Simulation summary

intergranular ruthenium diffusion along the Σ3(111)[1-10] symmetrical tilt boundary in fcc iridium; PBEsol (remark: the same calculation in r2SCAN missed its lab check); energy of substitutional Ru relative to the lowest-energy Ru configuration there: 0.00 eV; energy of the Ru–vacancy pair on the Ir lattice sites above the Ru ground-state configuration there: 1.58 eV